Computed values

Formula	Symmetry	Case	experimental value	Functional	Remark	Result
triclinic C4N5Se3	P-1	under an applied pressure of 4.5 GPa	-	rVV10	-	length of lattice vector a 4.014 Å; b 8.322 Å; unit cell dimension c 9.768 Å; calculated density 3.854 g cm⁻³; average distance from each atom to its closest neighbor 1.491 Å
tetragonal CuPS3	P42/mnm	under an applied pressure of 3 GPa	-	r²SCAN	-	m_e* 1.91 m_0
trigonal PbAs2O6	P-31m	-	-	r²SCAN0	-	calculated VBM–CBM gap 4.98 eV
rhombohedral ScBiFe2O6 (scandium bismuth iron oxide)	R3	AFM stacking of FM (0001) layers	-	rVV10+U	doubtful: it includes the strain energy of another functional's geometry	ΔE relative to the FM-initialized calculation -179.3 meV per Fe atom
monoclinic La4H11F	Cm	-	-	N12-SX	-	calculated VBM–CBM gap 1.84 eV
L10 iron palladium	P4/mmm	↑↑↓ spin order	FePd (disordered fcc, Fm-3m): saturation moment per atom = 1.5 μB (298 K, atomically disordered)	SCAN+rVV10	-	net magnetic moment μ 0.58 μB per atom
rhombohedral Ge5SSe3Te	R3m	-	-	SevenNet-l3i5 (machine-learned potential)	doubtful: it relaxed to a cell whose proportions differ from the given one's by over 8%; without LO-TO splitting	highest phonon wavenumber at q = 0 (without LO–TO splitting) 249 cm^-1
CsCl-type CuZr	-	+1.5% axial strain in the [111] direction	-	MEAM (force field)	-	atomic volume 17.4 Å³/atom
orthorhombic In2Au4SbBi	Fmmm	-	-	SCAN+rVV10	doubtful: it relaxed to a cell whose proportions differ from the given one's by over 8%	calculated VBM–CBM gap 0.00 eV
tetragonal Ag-Cu-Al compound Ag2CuAl2	I4/mmm	-	-	SevenNet-0 (machine-learned potential)	without LO-TO splitting	highest phonon wavenumber at q = 0 (without LO–TO splitting) 299 cm^-1
trigonal SrFe2Se6 (strontium iron selenide)	P-31m	-	-	vdW-DF2	doubtful: the cell's symmetry or starting geometry may have kept it from a lower structure	DOS within ~0.2 eV of E_F 0.794 states/eV per atom; near-E_F spin polarization -17.17 %; max. atomic spin moment m_s 1.740 Bohr magnetons
cubic Pb2ZrTaO6 (lead zirconium tantalum oxide)	Fm-3m	-	-	SevenNet-l3i5 (machine-learned potential)	-	formation enthalpy -2.24 eV/atom
monoclinic Cd4Cu2S5O	C2/m	under an applied pressure of 10 GPa	-	r²SCAN	-	atomic volume 16.5 Å³/atom
trigonal Mn-Pt-Co compound Mn2Pt5Co	P3m1	-	-	GGA-PBEsol	-	DOS within ~0.2 eV of E_F 1.262 states/eV per atom; near-E_F spin polarization 22.78 %; max. atomic spin moment m_s 3.525 Bohr magnetons
trigonal NbW2MoS8 (niobium tungsten molybdenum sulfide)	P3m1	-	-	LDA	-	DOS within ~0.4 eV of E_F 0.201 states/eV per atom
trigonal Zr5Se6Te4	P-3m1	-0.5% equibiaxial strain in (0001)	-	rVV10	-	atomic volume 27.9 Å³/atom